First-principles data

Calculations on orthorhombic AlTi2C (Cmmm, no. 65) with DFT (r2SCAN) yield a R(589 nm) of 53.48 %, a refractive index n (λ = 589 nm) of 2.985, a k at 589 nm of 3.128, a refractive index n (λ = 193 nm) of 1.799 and a k at 193 nm of 2.247. Calculations on orthorhombic Be8HfSc3 (Fmmm, no. 69) with r2SCAN+SOC yield an enthalpy of formation of -0.09 eV/atom. With r2SCAN+D3(BJ)-ATM, we obtain for triclinic C7H10NO5P (P-1, no. 2) a m_e* of 2.85 m_0. With DFT (PBEsol), we obtain for tetragonal Zr2PtIr3Si4 (P-4m2, no. 115) an electronic DOS in a window of about ±0.2 eV centered on the Fermi energy of 0.357 states/eV per atom, a VRH shear modulus G of 62.71 GPa, an isotropic Young's modulus in the Voigt–Reuss–Hill (VRH) scheme of 171.8 GPa, a stiffness matrix element C11 of 277.4 GPa, a stiffness matrix element C12 of 171.8 GPa and a stiffness matrix element C13 of 201.8 GPa.